Calculations on neutral F at an interstitial site in AlLiRb2H6 in #164 (60-atom simulation cell) with DD-r²SCANH yield a calculated widest gap near the Fermi level of 2.632 eV, a calculated gap between filled and empty levels of 2.464 eV, a net spin moment of the cell of 1 μB and a largest spin moment on one atom of 0.104 μB. Calculations on HfGeO4 in #65 with HSE06@PBE yield a calculated widest gap near the Fermi level of 3.436 eV and a calculated gap between filled and empty levels of 3.436 eV. Calculations on Ti substituting for In (site 1 of 4) in In4Ga3Sb7 in Imm2 (1 in 8) with HISS yield a calculated widest gap near the Fermi level of 0.782 eV, a calculated gap between filled and empty levels of 0.782 eV, a net spin moment of the cell of 1 μB and a largest spin moment on one atom of 1.031 μB. With r²SCAN+D3(BJ), we obtain for CuP2O4H4 in P21/c a calculated widest gap near the Fermi level of 3.213 eV and a calculated gap between filled and empty levels of 1.868 eV. Calculations on HCuTlSO5 in #11 with GW (G0W0@r²SCAN) (remark: doubtful) yield a calculated widest gap near the Fermi level of 4.454 eV. With DFT-PBEsol, we obtain for a neutral Tl-on-At antisite defect in TlAt in #225 (32-atom simulation cell) (remark: doubtful: the moment doesn't fit the electron count, so bands are partly filled on this k-mesh) a calculated widest gap near the Fermi level of 0.918 eV and a calculated gap between filled and empty levels of 0.000 eV. Calculations on a Cd substitutional on Au in AuKC2 in #123 (1 out of 8) with vdW-DF yield a calculated widest gap near the Fermi level of 1.857 eV and a calculated gap between filled and empty levels of 0.000 eV. Calculations on a neutral H interstitial in Cs2ZrO3 in Cmcm (36-atom cell) with r²SCAN+D3(BJ) yield a calculated widest gap near the Fermi level of 4.425 eV and a calculated gap between filled and empty levels of 0.000 eV.